CaAl2Se4 (100) (space group I422), 3.7 Å film | PET-MAD-S 1.6 (machine-learned potential) | surface energy 0.2 J m-2